Formula; Symmetry; System; Theory; Remark; Result
Ta2Co; I4/mcm; Pb substituting for Co, 1 in 8; PBEsol; -; energy of substitution 3.2 eV
Al2InNAs2; Cm; O_{N}, 1/6 substitution; r2SCAN; -; energy of substitution -2.8 eV
Os-Ga compound OsGa2; Fddd; (001) slab, 8.7 Å slab; WC; doubtful: it includes the strain energy of another functional's geometry; E_surf 2.0 J m-2
Ba-Cu-Zn compound Ba2Cu4Zn5; C2/m; (100) slab, 5.1 Å slab; HSE06; -; calculated Eg 0.0 eV
TlSbO4; Cmmm; -; MACE-MPA-0 (machine-learned potential); -; mean atomic volume 14 Å3/atom
barium indium tantalum oxide BaInTaO5; C2/c; (110) slab, 11.0 Å slab; PBEsol; -; E_vac − E_VBM 5.4 eV
GeCu2O4; Fddd; W substituting for Cu, 1 in 8; HSE06; doubtful; "calculated E_gap (HOMO-LUMO) 0.110 eV; net magnetic moment of the simulation cell (spin only) 1 μB; maximum atom-resolved spin moment 0.754 μB"
Y2NiAl8; P4/mmm; neutral Al interstitial, 33-atom cell; BEEF-vdW; -; D(E) averaged from about 0.4 eV below to about 0.4 eV above EF 0.382 states/eV per atom
Ba4Sr4Si3Ge; P-43m; -; r2SCAN-L; doubtful: it includes the strain energy of another functional's geometry; heat of formation -0.4 eV atom⁻¹
vanadium (V); Im-3m; (001) slab, 8.9 Å slab; LDA; -; D(E) averaged from about 0.2 eV below to about 0.2 eV above EF 1.069 states/eV per atom
Mg-Sc-Ag compound Mg2Sc2Ag3; R-3m; (10-11) slab, 8.1 Å slab; rev-vdW-DF2; -; calculated Eg 0.0 eV
Ag-Sn compound AgSn; I4/m; (100) slab, 15.9 Å slab; LDA; -; D(E) averaged from about 0.2 eV below to about 0.2 eV above EF 0.408 states/eV per atom